{"compound": "wurtzite GaN", "space_group": "P63mc", "system": "interstitial F, net spin 0 μB at charge +1 and 1 μB at charge 0", "method": "HSE06", "remark": "one charge is never the lowest (negative U)", "transition level above valence band (+1/0) [eV]": 0.78, "transition level below conduction band (+1/0) [eV]": 2.43}
{"compound": "aqueous cleavage of the Si-O bond of Si(CH(CH3)2)(OH)2-OSiH3 (a cluster model of a low-k film or a silane's monolayer) by HF with H3O⁺", "system": "microsolvated by 3 additional H2O, c(preassociated etchant) = 1 mol/L, associative path", "method": "PBE0-D3(BJ)/SMD//B3LYP-D4", "remark": "this method missed its lab check", "Gibbs energy barrier at 25 °C (largest rise from the reactants or any minimum reached first) [kJ/mol]": 71.9, "log10 of the Eyring rate per bond in s⁻¹ (25 °C, 1 mol/L of preassociated etchant)": 0.2}